formula & symmetry & theory & result \\
\hline
Ta2NbPt8 & C2/m & DFT-r2SCAN & nearest-neighbour bond length d(Ta–Pt) 2.67 Å; closest Pt–Pt contact distance 2.74 Å; nearest-neighbour bond length d(Nb–Pt) 2.78 Å \\
ZrPd2Pt8 & C2/m & DFT-r2SCAN & nearest-neighbour bond length d(Pd–Pt) 2.76 Å; closest Pt–Pt contact distance 2.76 Å; nearest-neighbour bond length d(Zr–Pt) 2.76 Å \\
PbNiSi$_{2}$O$_{6}$ & C2/c, No. 15 & r2SCAN+U & nearest-neighbour bond length d(Si–O) 1.60 Å; nearest-neighbour bond length d(Ni–O) 2.07 Å; nearest-neighbour bond length d(Pb–O) 2.40 Å \\
HfTi2Rh5 & Pbam & DFT-r2SCAN & nearest-neighbour bond length d(Ti–Rh) 2.54 Å; nearest-neighbour bond length d(Hf–Rh) 2.62 Å \\
A7 phosphorus & - & r2SCAN+rVV10 & closest P–P contact distance 2.30 Å \\
TaMnCo$_{4}$ & F$\bar{4}$3m, No. 216 & DFT-r2SCAN & closest Co–Co contact distance 2.35 Å; nearest-neighbour bond length d(Mn–Co) 2.76 Å; nearest-neighbour bond length d(Ta–Co) 2.76 Å \\
Gd$_{2}$PuO$_{6}$ & Immm, No. 71 & r2SCAN+U & nearest-neighbour bond length d(Pu–O) 2.14 Å; nearest-neighbour bond length d(Gd–O) 2.32 Å \\
C8H8BrClO & P21/c & r2SCAN+rVV10 & nearest-neighbour bond length d(C–H) 1.08 Å; nearest-neighbour bond length d(C–O) 1.36 Å; closest C–C contact distance 1.38 Å; nearest-neighbour bond length d(C–Cl) 1.74 Å; nearest-neighbour bond length d(C–Br) 1.97 Å \\
CsH & Pm-3m & r2SCAN+rVV10 & nearest-neighbour bond length d(Cs–H) 3.26 Å \\
Y$_{5}$Ru$_{19}$P$_{12}$ & P$\bar{6}$2m, No. 189 & DFT-r2SCAN & nearest-neighbour bond length d(Ru–P) 2.26 Å; nearest-neighbour bond length d(Y–P) 2.97 Å; nearest-neighbour bond length d(Y–Ru) 3.03 Å \\
Ba3PdZn3 & C2/m & DFT-r2SCAN & nearest-neighbour bond length d(Pd–Zn) 2.64 Å; closest Zn–Zn contact distance 2.88 Å; nearest-neighbour bond length d(Ba–Zn) 3.27 Å \\
Y6ON5 & C2/m & DFT-r2SCAN & nearest-neighbour bond length d(Y–N) 2.40 Å; nearest-neighbour bond length d(Y–O) 2.47 Å \\
Ag$_{3}$CrS$_{4}$ & I$\bar{4}$2m, No. 121 & DFT-r2SCAN & nearest-neighbour bond length d(Cr–S) 2.15 Å; nearest-neighbour bond length d(Ag–S) 2.51 Å \\
Mg3PtIn & C2/m & DFT-r2SCAN & nearest-neighbour bond length d(Mg–Pt) 2.64 Å; nearest-neighbour bond length d(Pt–In) 2.74 Å \\
Zr$_{2}$AuC & Cmcm, No. 63 & DFT-r2SCAN & nearest-neighbour bond length d(Zr–C) 2.29 Å; closest Au–Au contact distance 2.81 Å \\
CuNbS$_{2}$ & P6$_{3}$/mmc, No. 194 & DFT-r2SCAN & nearest-neighbour bond length d(Cu–S) 2.14 Å; nearest-neighbour bond length d(Nb–S) 2.48 Å \\
Li3As11 & Cm & DFT-r2SCAN & closest As–As contact distance 2.41 Å; nearest-neighbour bond length d(Li–As) 2.59 Å \\
Cu5Zn4 & I4/mmm & DFT-r2SCAN & nearest-neighbour bond length d(Cu–Zn) 2.51 Å \\
Fe$_{2}$PuI$_{8}$ & C2/m, No. 12 & r2SCAN+U+rVV10 & nearest-neighbour bond length d(Fe–I) 2.54 Å; nearest-neighbour bond length d(Pu–I) 3.00 Å \\
CaMgIr & P$\bar{6}$2m, No. 189 & DFT-r2SCAN & nearest-neighbour bond length d(Mg–Ir) 2.73 Å; nearest-neighbour bond length d(Ca–Ir) 2.97 Å \\
PtCu3 & Pm-3m & DFT-r2SCAN & nearest-neighbour bond length d(Pt–Cu) 2.61 Å \\
Sr$_{2}$Co$_{3}$RuGe$_{4}$ & P$\bar{4}$m2, No. 115 & DFT-r2SCAN & nearest-neighbour bond length d(Co–Ge) 2.37 Å; nearest-neighbour bond length d(Ru–Ge) 2.38 Å; nearest-neighbour bond length d(Sr–Ge) 3.28 Å \\
YZn2Al & Cmcm & DFT-r2SCAN & closest Zn–Zn contact distance 2.51 Å; nearest-neighbour bond length d(Zn–Al) 2.67 Å; nearest-neighbour bond length d(Y–Zn) 2.98 Å \\
Zr$_{3}$RhGa$_{3}$Ge$_{2}$ & P$\bar{6}$2m, No. 189 & DFT-r2SCAN & nearest-neighbour bond length d(Rh–Ga) 2.55 Å; nearest-neighbour bond length d(Ga–Ge) 2.61 Å; nearest-neighbour bond length d(Zr–Rh) 2.82 Å \\
CaLa2Pd4Sb3 & P-4m2 & DFT-r2SCAN & nearest-neighbour bond length d(Pd–Sb) 2.59 Å; nearest-neighbour bond length d(Ca–Pd) 2.80 Å; nearest-neighbour bond length d(La–Pd) 3.35 Å \\
Cs$_{4}$Rb$_{3}$KBr$_{8}$ & R$\bar{3}$m, No. 166 & r2SCAN+rVV10 & nearest-neighbour bond length d(K–Br) 3.37 Å; nearest-neighbour bond length d(Rb–Br) 3.42 Å; nearest-neighbour bond length d(Cs–Br) 3.58 Å \\
La$_{2}$MgPt$_{4}$Si$_{3}$ & P$\bar{4}$m2, No. 115 & DFT-r2SCAN & nearest-neighbour bond length d(Pt–Si) 2.42 Å; nearest-neighbour bond length d(Mg–Pt) 2.57 Å; nearest-neighbour bond length d(La–Pt) 3.26 Å \\
CaPtP & P213 & DFT-r2SCAN & nearest-neighbour bond length d(Pt–P) 2.30 Å; nearest-neighbour bond length d(Ca–P) 2.93 Å \\
K$_{4}$CaNp$_{3}$O$_{12}$ & Im$\bar{3}$m, No. 229 & r2SCAN+U & nearest-neighbour bond length d(Np–O) 1.93 Å; nearest-neighbour bond length d(Ca–O) 2.34 Å; nearest-neighbour bond length d(K–O) 3.02 Å \\
RbCaTaS$_{4}$ & P2$_{1}$/m, No. 11 & r2SCAN+rVV10 & nearest-neighbour bond length d(Ta–S) 2.25 Å; nearest-neighbour bond length d(Ca–S) 2.88 Å; nearest-neighbour bond length d(Rb–S) 3.25 Å \\
Ba$_{2}$Au$_{2}$P & C2/m, No. 12 & r2SCAN+rVV10 & nearest-neighbour bond length d(Au–P) 2.49 Å; closest Au–Au contact distance 2.82 Å; nearest-neighbour bond length d(Ba–P) 3.26 Å; nearest-neighbour bond length d(Ba–Au) 3.28 Å \\
Y$_{4}$Mg$_{3}$Pt & P4/mmm, No. 123 & DFT-r2SCAN & nearest-neighbour bond length d(Y–Pt) 3.05 Å; nearest-neighbour bond length d(Y–Mg) 3.25 Å \\